DFT results

Calculations on a substitutional chlorine impurity (Cl_O) in an amorphous oxide of In and Zn in the atomic ratio 1:3 (EF = EC, relative to ½Cl₂ and ½O₂, O site with Zn neighbors at 1.92, 1.96, 1.99 and 2.02 Å in the pristine host) with r2SCAN (remark: a learned potential made the glass; not checked against measurements; one site in one model; includes a lasting rearrangement of the glass) yield a formation energy of the defect in the +1 charge state of 0.25 eV. Calculations on HCO adsorbed on the Ru(0001) surface with 1.3 preadsorbed EtCp ligands per nm² (cell cross-section 1.59 nm^2) with RPBE//rev-vdW-DF2 (remark: the same calculation in rev-vdW-DF2 missed its lab check on clean surfaces; an adsorbed state may be short-lived) yield a reaction energy to form it from the gases CH₄, H₂O and H₂ of 1.85 eV. With RPBE//rev-vdW-DF2, we obtain for SiCl adsorbed on Si-terminated CoSi₂(111) with 16.1 × 10¹⁴ atoms/cm² of predeposited Si (cell cross-section 1.12 nm^2) (remark: the same calculation in rev-vdW-DF2 missed its lab check on clean surfaces) a reaction energy to form it from the gases SiH₄, HCl and H₂ of -0.53 eV and a change in adsorption energy relative to the clean surface (positive = weaker binding) of 0.66 eV. With r2SCAN+rVV10//rev-vdW-DF2, we obtain for the AlH adsorbate on the Al/Ni-terminated NiAl(110) facet (remark: the same calculation in rev-vdW-DF2 missed its lab check) a reaction energy for formation from Al(s) and H₂(g) of -0.52 eV. Calculations on CH₃CH on Si-terminated TaSi₂(101̄2) with RPBE//rev-vdW-DF2 (remark: the same calculation in rev-vdW-DF2 missed its lab check) yield a ΔE_form (ref. CH₄(g) and H₂(g)) of 1.87 eV. With r2SCAN+rVV10//rev-vdW-DF2, we obtain for SiCl on the Si-terminated tetragonal MoSi₂(112) surface at an initial O coverage of 14.5 atoms/nm² (cell cross-section 1.24 nm^2) (remark: the same calculation in rev-vdW-DF2 missed its lab check on clean surfaces; the surface itself rearranges; the layer rearranges into a higher form than its reference, and a lower one may exist; the layer has a lower arrangement that the search missed; may include a further rebuilding of the surface) a reaction energy to form it from the gases SiH₄, HCl and H₂ of -0.22 eV and a change in adsorption energy relative to the clean surface (positive = weaker binding) of 0.91 eV. Calculations on CN adsorbed on the ScSi (010) face terminated by scandium and silicon (c axis shortest, b axis longest) with rev-vdW-DF2 (remark: this method missed its lab check; the program warned about an electronic state) yield a reaction energy to form it from the gases CH₄, NH₃ and H₂ of 1.22 eV. With HSE06, we obtain for an O vacancy holding one H in amorphous InGaZnO4 (cooled at 270 K/ps) (mean over 3 sites with 2 In + 1 Ga around the site, Fermi level at the conduction band minimum, against ½O2 and ½H2) (remark: a learned potential made the glass; not checked against measurements) a formation energy of the defect in the +1 charge state of 3.22 eV. Calculations on N on O's site in amorphous In-Ga-Zn oxide (In:Ga:Zn = 3:1:1) (at an O site originally bonded to Zn at 1.91 Å, Zn at 1.94 Å, In at 2.10 Å, Fermi level at the conduction band minimum, against ½N2 and ½O2) with HSE06 (remark: a learned potential made the glass; not checked against measurements, and a related check on crystals missed; one site in one model; may include the glass's own relaxation) yield a formation energy of the defect in the -1 charge state of 4.30 eV. Calculations on an AlH adsorbate on γ-phase TiAl(110) with Al termination with rev-vdW-DF2 (remark: this method missed its lab check) yield a reaction energy for formation from Al(s) and H₂(g) of -0.49 eV. With r2SCAN+rVV10//rev-vdW-DF2, we obtain for CCN adsorbed on Al-terminated Al3Ti(110) (remark: the same calculation in rev-vdW-DF2 missed its lab check) a reaction energy to form it from the gases CH₄, NH₃ and H₂ of 3.32 eV. Calculations on interstitial O in amorphous In-Ga-Zn oxide (In:Ga:Zn = 2:3:1) (at a site where it rests at charge 0 as a peroxide ion, with O bonded to Ga at 1.94 Å, In at 2.12 Å, and O bonded to Ga at 2.00 Å, In at 2.61 Å, Fermi level at the conduction band minimum, against ½O2) with HSE06 (remark: a learned potential made the glass; not checked against measurements, and a related check on crystals missed; one site in one model) yield a formation energy of the defect in the 0 charge state of 1.16 eV. Calculations on the RhCl(CO) adsorbate on the Al/Rh-terminated RhAl(110) facet with RPBE//rev-vdW-DF2 (remark: the same calculation in rev-vdW-DF2 missed its lab check) yield a formation energy w.r.t. Rh(s) + CH₄(g) + H₂O(g) + HCl(g) + H₂(g) of 0.76 eV. With rev-vdW-DF2, we obtain for CH₃N(CH₂)NH₂ adsorbed on the Ir(111) surface (remark: this method missed its lab check) a reaction energy to form it from the gases CH₄, NH₃ and H₂ of 1.62 eV. Calculations on CH2CH adsorbed on Ni(111) with optB88-vdW//rev-vdW-DF2 (remark: the same calculation in rev-vdW-DF2 missed its lab check) yield a ΔE_form (ref. CH₄(g) and H₂(g)) of 1.88 eV. Calculations on Al(N(CH3)2)(dmap) adsorbed on Al-terminated θ-CuAl2(001) (dmap: 1-dimethylamino-2-propoxide) with optB88-vdW//rev-vdW-DF2 (remark: the same calculation in rev-vdW-DF2 missed its lab check) yield a formation energy w.r.t. Al(s) + CH₄(g) + H₂O(g) + NH₃(g) + H₂(g) of 2.56 eV. With HISS, we obtain for fluorine incorporated in place of oxygen in an amorphous oxide of In, Ga and Zn in the atomic ratio 2:1:3 (at an O site originally bonded to Ga at 1.84 Å, Zn at 2.00 Å, Ga at 2.15 Å, In at 2.18 Å, Fermi level at the conduction band minimum, against ½F2 and ½O2) (remark: a learned potential made the glass; not checked against measurements; one site in one model) a formation energy of the defect in the +1 charge state of -0.29 eV and a formation energy of the defect in the -1 charge state of 0.30 eV. Calculations on CH₂C(CH₂)CCH* on mixed Ru/Si-terminated RuSi(110) (CsCl structure) with optB88-vdW//rev-vdW-DF2 (remark: the same calculation in rev-vdW-DF2 missed its lab check) yield a ΔE_form (ref. CH₄(g) and H₂(g)) of 5.82 eV. Calculations on Ti(N(CH3)2)Cp adsorbed on Si-terminated C49-TiSi2(021) (axes a < c < b) with r2SCAN+rVV10//rev-vdW-DF2 (remark: the same calculation in rev-vdW-DF2 missed its lab check; some starts fell apart, so it may be short-lived) yield a formation energy relative to Ti(s), CH₄(g), NH₃(g) and H₂(g) of 5.04 eV. With r2SCAN+rVV10//rev-vdW-DF2, we obtain for Mo(NH)F₄ adsorbed on the Mo/N-terminated (001) surface of β-Mo₂N (remark: the same calculation in rev-vdW-DF2 missed its lab check) a formation energy relative to Mo(s), HF(g), NH₃(g) and H₂(g) of -6.43 eV. Calculations on CF3C(O)CC(O)O adsorbed on Cu(111) with rev-vdW-DF2 (remark: this method missed its lab check) yield a formation energy w.r.t. H₂O(g) + CH₄(g) + HF(g) + H₂(g) of 8.31 eV. Calculations on interstitial O in amorphous Ga2O3 (at a site where it rests at charge 0 as a peroxide ion, with O bonded to Ga at 1.97 Å, Ga at 2.01 Å, and O bonded to Ga at 1.88 Å, Ga at 2.12 Å, Fermi level at the conduction band minimum, against ½O2) with DD-PBE0 (remark: a learned potential made the glass; not checked against measurements, and a related check on crystals missed; one site in one model) yield a formation energy of the defect in the 0 charge state of 1.10 eV and a formation energy of the defect in the -2 charge state of -3.67 eV. With DD-PBE0, we obtain for a substitutional nitrogen impurity (N_O) in an amorphous oxide of Ga and Zn in the atomic ratio 1:2 (O site, original bond lengths 1.85 Å (Ga) and 1.97, 2.02, 2.12 Å (Zn), Fermi energy at the CBM, relative to ½N₂ and ½O₂) (remark: a learned potential made the glass; not checked against measurements, and a related check on crystals missed; one site in one model) a formation energy of the defect in the +1 charge state of 7.00 eV and a formation energy of the defect in the -1 charge state of 3.62 eV. Calculations on CCCCC adsorbed at the Si-terminated (011) face of MnP-structured RhSi, with axes b < a < c with r2SCAN+rVV10//rev-vdW-DF2 (remark: the same calculation in rev-vdW-DF2 missed its lab check) yield a ΔE_form (ref. CH₄(g) and H₂(g)) of 11.11 eV.